α-cristobalite SiO2(101) slab with single (Q3) silanols at a coverage of 4.9 nm⁻², C atom (in C3H10HfNO2; bonded to 3 H and N) of the adsorbed product of the step O-Hf(NEtMe)2(OH)* + H2O → O-Hf(NEtMe)(OH)2* + HNEtMe (earlier: Hf(NEtMe)4 binds at O-H and loses NEtMe as HNEtMe, then H2O replaces the grafted group's NEtMe with OH, releasing HNEtMe), coverage 0.61 per nm² / r2SCAN ΔSCF on r2SCAN+rVV10 geometries (remark: not checked against measurements; the product may have lower forms) / core-level C 1s binding-energy shift relative to C bonded to 3 H and N in gaseous Hf(NEtMe)4, a mean over 4 such atoms: 0.46 eV / initial-state term of the C 1s BE shift, ref. C bonded to 3 H and N in gaseous Hf(NEtMe)4 (average of 4 such atoms): 0.78 eV / screening contribution to the C 1s CLS relative to gas-phase TEMAHf (C bonded to 3 H and N, averaged over 4 such atoms): -0.32 eV